First-principles data

When [Ru(H₂PO₄)₂(OH)(H₂O)₃] in water (octahedral, doublet, ligand bound by 2 phosphoryl O, protonated at phosphoryl O ×4; ligand, in any protonation state: phosphate) is calculated with ωB97M-V/SMD//B3LYP-D4 with no outer waters, the lowest Wiberg bond order from Ru to the ligand's phosphoryl O is 0.30, the highest Wiberg bond order from Ru to the ligand's phosphoryl O is 0.41, the Wiberg bond order from Ru to hydroxide is 0.75, the lowest Wiberg bond order from Ru to water is 0.32 and the highest Wiberg bond order from Ru to water is 0.35.